First-principles data

NbSiC2 (space group No. 186), neutral point defect v_Nb, 32-atom cell, from the pure elements / LDA / formation energy 3.86 eV